DFT results

gaseous Ru(allyl)I(CO)2, name: (allyl)dicarbonyliodoruthenium by ωB97X-D3(BJ) → zero-point energy correction 2.444 eV
gaseous As(NMe2)2⁻, singlet, anion of: bis(dimethylamido)arsenic by ωB97X-D3(BJ) → zero-point energy correction 4.421 eV
gaseous Zr(NHMe)(OMe)3⁻, doublet, anion of: trimethoxo(methylamido)zirconium by ωB97X-D3(BJ) (remark: the ion is at best metastable) → zero-point energy correction 4.772 eV
gaseous Ru(allyl)(CO)2⁻, singlet, anion of: (allyl)dicarbonylruthenium by ωB97X-D3(BJ) → zero-point energy correction 2.337 eV
gaseous AlH3(thf)⁺, doublet, cation of: trihydrido(tetrahydrofuran)aluminium by ωB97X-D3(BJ) → zero-point energy correction 3.768 eV
gaseous TiCl(NMe2)2⁺, singlet, cation of: chlorobis(dimethylamido)titanium by ωB97X-D3(BJ) → zero-point energy correction 4.551 eV
gaseous TaO2, name: tantalum dioxide by ωB97X-D3(BJ) → zero-point energy correction 0.146 eV
gaseous InMe(OtBu)⁻, singlet, anion of: (tert-butoxo)(methyl)indium by ωB97X-D3(BJ) → zero-point energy correction 4.301 eV
gaseous SiOI2⁻, doublet, anion of: diiodooxosilicon by ωB97X-D3(BJ) → zero-point energy correction 0.138 eV
gaseous ScH2(NH2)⁺, doublet, rearranged, cation of: amidodihydridoscandium by ωB97X-D3(BJ) → zero-point energy correction 1.150 eV, ω_max (harmonic) 3560 cm⁻¹
gaseous Ru(CO)3(OH2), name: aquatricarbonylruthenium by ωB97X-D3(BJ) → zero-point energy correction 1.373 eV
gaseous YCl2Br, name: bromodichloroyttrium by ωB97X-D3(BJ) → zero-point energy correction 0.076 eV